MS1 gives tetragonal GaAlNi4Ti2 in P4/mmm (remark: doubtful: the cell isn't fully relaxed) a theoretical E_gap of 0.00 eV.

HSE06+D3(BJ) gives rhombohedral In2S2Te in R3m a theoretical E_gap of 0.00 eV.